Computed values

* isolated slab with 5 metal-atom layers built from bulk P21/c HfO2 in the (-111) orientation, double-sided H2O adsorption, 6 per side per 44 Å² cell: r2SCAN+rVV10 (remark: not checked against measurements) average bond length in cation layer 1 from the surface (averaged over both surfaces) 2.132 Å, average bond length in cation layer 2 from the surface (averaged over both surfaces) 2.124 Å, average bond length in cation layer 3 from the surface (averaged over both surfaces) 2.125 Å
* hydroxylated m-ZrO2(-111) with 4.5 bridging OH/nm², reaction O-H* + MoO2Br2 → O-MoO2Br* + HBr, in-plane cell area 1.33 nm², pressure of the gas 10 Pa: transition-state theory on rev-vdW-DF2//r2SCAN+rVV10 (remark: this method missed its lab check on sticking probabilities; includes a rearrangement of the surface; the adsorbed molecule has a nearly broken bond; with estimated vibrations) activation energy of the reaction from the adsorbed state, from the local Arrhenius slope at 250 °C 0.40 eV, log10 of the forward rate constant from the adsorbed state (s⁻¹) at 250 °C 7.9